Calculated properties

Within r2SCAN, a platinum interstitial in zinc-blende SiC (defect charge of +2) is found to have a Pt–Si distance (3rd nearest Si atom) of 2.47 angstrom, a Pt–Si stretching force constant for the 3rd nearest Si atom of 6.1 eV/Å², a Pt–C distance (4th nearest C atom) of 2.48 angstrom and a Pt–C stretching force constant for the 4th nearest C atom of 3.1 eV/Å².